methylated amorphous SiO2 (a model of SiOCH), with 2.8 Si-CH3 and 1.4 OH per nm², H2 adsorbed on a full inhibitor layer of (dimethylamino)trimethylsilane (bound by SiMe3(NMe2) + H* → SiC3H9* + C2H7N; 0.7 per nm²), 1.45 nm² cell, gas at 10 Pa; transition-state theory on rev-vdW-DF2//r²SCAN+rVV10 (remark: r2SCAN+rVV10 missed its lab check on layers' densities and losses; one patch of a glass that a learned potential made; the slab may have a lower form); log10 of the fractional coverage of physisorbed or chemisorbed intact molecules in equilibrium with the gas at 250 °C, not counting reactions -6.6
bare W(110), bis(tert-butylimido)bis(dimethylamido)molybdenum adsorbed on a full inhibitor layer of butanethiol (bound by BuSH → C4H9* + S* + ½ H2; 2.7 per nm²), 1.48 nm² cell, gas at 10 Pa; transition-state theory on r²SCAN+rVV10 (remark: not checked against measurements; the inhibitors move aside, over an unknown barrier; with estimated vibrations); log10 of the fractional coverage of physisorbed or chemisorbed intact molecules in equilibrium with the gas at 250 °C, not counting reactions -8.2
NH<sub>2</sub>/NH-terminated amorphous Si<sub>3</sub>N<sub>4</sub> (4.3 NH<sub>2</sub>/nm², 4.3 NH/nm²), HfCl4 adsorbed on a full inhibitor layer of benzenethiol (bound by PhSH + NH2* → C6H5S* + NH3; 3.4 per nm²), less one molecule per cell,, 1.16 nm² cell, gas at 10 Pa; transition-state theory on ωB97M-V//r²SCAN+rVV10 (remark: not checked against measurements; one patch of a glass that a learned potential made; the slab has a lower form; with estimated vibrations); log10 of the fractional coverage of physisorbed or chemisorbed intact molecules in equilibrium with the gas at 250 °C, not counting reactions -0.4